Computed values

Calculations on substitutional aluminum on the silicon site paired with a hydrogen interstitial defect (Al$_{\mathrm{Si}}$–H$_{\mathrm{i}}$) in disilicon dinitride oxide (Si$_2$N$_2$O) in No. 36 (global-minimum configuration found for each charge state) with DFT-r2SCAN (remark: not checked against measurements) yield a P$_{min}$ (q = 0), lowest principal value of the elastic dipole tensor P$_{ij}$ (P > 0 for expansion) of 1.1 eV, a second-largest principal component of the elastic dipole tensor for charge state 0 (positive if the defect expands the lattice) of 4.2 eV and a largest principal value of the elastic dipole tensor in charge state 0 (positive for lattice expansion) of 5.9 eV.